Calculated properties

When a (11-20)-oriented surface of Al3Ga2P5 (R3m) (5.8 Å thick) is calculated with HSE, the ionization potential (IP) is 6.05 eV.
When Cd substituting for Sc in RbScGeBr6 (P312) (1 in 6) is calculated with r2SCAN+D3(BJ) (remark: doubtful: it includes the strain energy of another functional's geometry), the ΔE_sub is 4.98 eV.
As measured, Ta2O5 (phase not stated) has a band gap of 4.0 eV (approximate). When B-Ta2O5 (C2/c) is calculated with LAK, the calculated band-gap energy is 3.84 eV.
When a Cd-on-In substitution (CdIn) in beta-InSe (substitution level 1/16) is calculated with r2SCAN+rVV10 (remark: doubtful: the moment doesn't fit the electron count, so bands are partly filled on this k-mesh), the M_tot per cell is 0.556 μ_B and the maximum local spin moment is 0.040 μ_B.